PBEsol run on rhombohedral Ti3InO6 [#146] finished: unit cell dimension a = 5.204 angstrom, lattice parameter c = 14.04 angstrom, mass density = 5.361 g/cm³, average distance from each atom to its closest neighbor = 2.001 angstrom